Computed values

HZO (No. 7), vacant O site neighboring Ta incorporated on the Hf sublattice, polar orthorhombic phase, Hf and Zr in alternate (001) planes, charge +1, on the O site with 2 Hf at 2.13 to 2.25 Å and 2 Zr at 2.13 to 2.26 Å, atom: Hf with 6 O at 2.01 to 2.23 Å, 2.3 Å from the defect | HSE06 ΔSCF on r2SCAN geometries (remark: such values missed their lab check, which had only other elements; the frozen core may make Hf's shifts 10 to 20% too large) | ΔEB(Hf 4f) relative to the perfect crystal -0.28 eV
beta-Ga2O3 (C2/m), Hf on Ga's site next to interstitial O, charge +1, on the Ga site with 6 O at 1.94 to 2.07 Å and the O site with 3 Ga at 1.84 to 1.94 Å, atom: Hf with 7 O at 2.03 to 2.18 Å, part of the defect | HSE06 ΔSCF on r2SCAN geometries (remark: such values missed their lab check, which had only other elements; the frozen core may make Hf's shifts 10 to 20% too large) | Hf 4f core-level shift with respect to Hf_Ga in the +1 charge state 0.00 eV
amorphous HfO2 on amorphous InGaZn4O7, Hf atom (bonded to 5 O at 1.98 to 2.11 Å; 3.2 Å from the defect's centre; 1.0 Å into the amorphous HfO2 from the interface) at an O vacancy with added 2 H (charge +2; 1.4 Å into the amorphous InGaZn4O7 from the interface) in a stack | r2SCAN ΔSCF on HSE06 geometries (remark: atoms' shifts narrowly missed their lab check; one small model of the interface; includes a wider rearrangement of the stack; atoms move off their sites; the frozen core made Hf's shifts 21% too large in test molecules) | EB − ⟨EB⟩ for Hf 4f (average taken inside the amorphous HfO2 without the defect) 0.06 eV
HfO2/SiO2 on Si(110), Hf atom (bonded to 6 O at 2.03 to 2.27 Å; 2.2 Å from the defect's centre; 3.2 Å into the amorphous HfO2 from the SiO2/HfO2 interface nearest the channel's upper face) at an O vacancy (charge +2; 2.9 Å into the amorphous HfO2 from the SiO2/HfO2 interface nearest the channel's upper face) in a stack | HSE06 ΔSCF (remark: atoms' shifts narrowly missed their lab check; one small model of the interface; atoms move off their sites; the defect has rebonded away from its first site; without the defect, a final state kept from drawing electrons into an empty level; a final state kept from drawing electrons into an empty level; the frozen core made Hf's shifts 21% too large in test molecules) | change in the same atom's Hf 4f binding energy on introducing the defect 0.73 eV
wurtzite aluminum nitride, Hf incorporated on the Al sublattice neighboring Be incorporated on the Al sublattice, charge 0, atom: Hf with 5 N at 2.00 to 2.77 Å, part of the defect | r2SCAN ΔSCF (remark: such values missed their lab check, which had only other elements; the frozen core may make Hf's shifts 10 to 20% too large) | Hf 4f core-level shift with respect to Hf_Al in the +1 charge state -0.63 eV | initial-state Hf 4f binding-energy shift with respect to the Hf_Al defect with charge +1 -0.62 eV | final-state contribution to the Hf 4f core-level shift relative to Hf on the Al site in charge state +1 -0.01 eV
monoclinic HfO2(001) on amorphous SiO2, Hf atom (bonded to 4 O at 1.94 to 2.23 Å and 1 Hf at 3.23 Å; 1.7 Å from the defect's centre; 1.0 Å into the monoclinic HfO2 from the interface) at an O vacancy (charge 0; 0.8 Å into the monoclinic HfO2 from the interface) in a stack | HSE06 ΔSCF (remark: atoms' shifts narrowly missed their lab check; one small model of the interface; the frozen core made Hf's shifts 21% too large in test molecules) | Hf 4f core-level shift (CLS) referenced to the mean binding energy within the m-HfO2 in the absence of the defect -0.77 eV
m-hafnium oxide, Nb incorporated on the Hf sublattice neighboring N incorporated on the O sublattice, charge 0, on the O site with 4 Hf at 2.14 to 2.25 Å, atom: Hf with 6 O at 2.04 to 2.25 Å and 1 N at 2.19 Å, 2.2 Å from the defect | HSE06 ΔSCF on r2SCAN geometries (remark: such values missed their lab check, which had only other elements; the frozen core may make Hf's shifts 10 to 20% too large) | ΔEB(Hf 4f) relative to the perfect crystal -0.30 eV
monoclinic HfO2(010) between TiN(001) electrodes with 7.5 more O per nm², Hf atom (bonded to 6 O at 1.94 to 2.23 Å; 2.9 Å from the defect's centre; 3.0 Å into the monoclinic HfO2(010) from the electrode's outer plane) at H on O's site (2.0 Å into the monoclinic HfO2(010) from the electrode's outer plane) in a stack | r2SCAN ΔSCF (remark: atoms' shifts narrowly missed their lab check; one small model of the interface; includes a wider rearrangement of the stack; atoms move off their sites; the shift's zero is unsure by a few tenths of an eV; the frozen core made Hf's shifts 21% too large in test molecules) | ΔBE(Hf 4f) vs. the defect-free m-HfO2(010) mean at 3–5.5 Å from the metal -0.18 eV
a-HfO2-coated a-Al2O3, Hf atom (bonded to 6 O at 1.99 to 2.22 Å; 2.4 Å from the defect's centre; 1.7 Å into the amorphous HfO2 from the interface) at an O vacancy (charge +2; 0.1 Å into the amorphous Al2O3 from the interface) in a stack | PBEsol ΔSCF on HSE06 geometries (remark: atoms' shifts narrowly missed their lab check; one small model of the interface; includes a wider rearrangement of the stack; atoms move off their sites; a lower structure may be missing; the frozen core made Hf's shifts 21% too large in test molecules) | EB − ⟨EB⟩ for Hf 4f (average taken inside the amorphous HfO2 without the defect) 0.46 eV | initial-state Hf 4f CLS vs. the mean line of the defect-free a-HfO2 interior 0.39 eV | final-state term in ΔEB(Hf 4f), taking the interior mean of the defect-free amorphous HfO2 as zero 0.07 eV
W(001)/Hf0.5Zr0.5O2 (orthorhombic)/W(001) + 6.0 O/nm², Hf atom (bonded to 6 O at 2.02 to 2.71 Å and 1 N at 2.14 Å; bonded to the added N; 3.0 Å into the orthorhombic Hf0.5Zr0.5O2 from the electrode's outer plane that the polarization points away from) at N on O's site (1.3 Å outside the electrode's outer plane that the polarization points away from) in a stack | PBEsol ΔSCF on r2SCAN geometries (remark: atoms' shifts narrowly missed their lab check; one small model of the interface; the stack has a lower, rebuilt form; the shift's zero is unsure by a few tenths of an eV; the frozen core made Hf's shifts 21% too large in test molecules) | Hf 4f binding-energy shift relative to the defect-free orthorhombic Hf0.5Zr0.5O2 mean line, 3–5.5 Å from the metal interface -0.39 eV | initial-state part of the Hf 4f shift (relative to the mean line 3 to 5.5 Å from the metal in the orthorhombic Hf0.5Zr0.5O2 without the defect) -0.27 eV | final-state (screening) part of the Hf 4f shift (relative to the mean line 3 to 5.5 Å from the metal in the orthorhombic Hf0.5Zr0.5O2 without the defect) -0.12 eV
hexagonal La2O3 (P-3m1), Hf on La's site next to interstitial H, charge 0, on the O site with 4 La at 2.37 to 2.45 Å, atom: Hf with 6 O at 2.09 to 2.18 Å, part of the defect | PBEsol ΔSCF on r2SCAN geometries (remark: such values missed their lab check, which had only other elements; the frozen core may make Hf's shifts 10 to 20% too large) | Hf 4f core-level shift with respect to Hf_La in the +1 charge state -0.12 eV
α-Al2O3 (R-3c), Hf on Al's site next to interstitial O, charge +1, atom: Hf with 7 O at 1.99 to 2.25 Å, part of the defect | HSE06 ΔSCF on r2SCAN geometries (remark: such values missed their lab check, which had only other elements; the frozen core may make Hf's shifts 10 to 20% too large) | Hf 4f core-level shift with respect to Hf_Al in the +1 charge state -0.14 eV